Computed values

At the DFT-r2SCAN level, Hg2BeSeTe2 (space group P3m1) (remark: doubtful: the cell is unstable against strain in DFT) shows a c11 of 33.20 GPa, a c12 of 59.35 GPa, a c13 of 34.84 GPa, a c33 of 94.13 GPa and a c44 of 14.01 GPa.

At the SevenNet-0 (machine-learned potential) level, rhombohedral CaReF6 (space group R-3m) (remark: doubtful: the cell is unstable against strain in DFT) shows a c11 of -375.1 GPa, a c12 of 543.6 GPa, a c13 of 44.07 GPa, a c33 of 88.12 GPa and a c44 of -213.1 GPa.

At the DFT-HSE06 level, rhombohedral LaInH6 (space group R-3m) (remark: doubtful: the cell is unstable against strain in DFT) shows a c11 of 109.9 GPa, a c12 of 37.32 GPa, a c13 of 28.79 GPa, a c33 of 85.56 GPa and a c44 of 6.48 GPa.

At the PET-OMAD-S (machine-learned potential) level, WTa4C5 (space group R3m) (remark: doubtful: it relaxed to a cell whose proportions differ from the given one's by over 8%) shows a c11 of 253.2 GPa, a c12 of 387.3 GPa, a c13 of 74.42 GPa, a c33 of 197.7 GPa and a c44 of 70.01 GPa.

At the DFT-PBEsol level, TaIr3Ga2 (space group P4/mmm) (at 5 GPa) (remark: doubtful) shows a c11 of 485.9 GPa.

According to PET-OMAD-S (machine-learned potential), tetragonal TiGe (space group P4/mmm) (remark: doubtful: the cell is unstable against strain in DFT) has a c11 of 195.6 GPa, a c12 of 37.78 GPa, a c13 of 122.9 GPa, a c33 of 177.9 GPa and a c44 of 58.31 GPa.

At the PET-OMAD-S (machine-learned potential) level, tetragonal ScAuSn5 (space group P4/mmm) shows a c11 of 73.87 GPa, a c12 of 62.29 GPa, a c13 of 52.16 GPa, a c33 of 85.62 GPa and a c44 of -3.76 GPa.

At the SevenNet-0 (machine-learned potential) level, tetragonal TiFe2Cd (space group P4/mmm) (remark: doubtful: it relaxed to a cell whose proportions differ from the given one's by over 8%) shows a c11 of 115.4 GPa, a c12 of 96.72 GPa, a c13 of 82.13 GPa, a c33 of 123.1 GPa and a c44 of 44.40 GPa.